* oxygen vacancy in amorphous mixed Ga–Zn oxide, metal ratio Ga:Zn = 1:2, 156-atom sample no. 3: HISS (remark: a learned potential made the glass; not checked against measurements; corrected for the glass's own relaxation) migration energy for long-range transport measured from the global-minimum site, charge state +2 1.25 eV
* silicon (100) surface in the 2×1 reconstruction with one hydrogen atom bonded to each dimer atom, O atom (in C2HF3O2; bonded to H and C) of reacted CF3COOH (inserted into a surface Si-Si bond), coverage 0.85 per nm²: r²SCAN on r²SCAN+rVV10 geometries (remark: other products may be lower) ground-state q_Bader(O) -1.17 e, Bader charge on core-ionised O, counting the hole's positive charge -0.77 e, extra electrons in the adsorbate's Bader volumes with the core hole relative to the ground state (overestimate of charge transfer) 0.23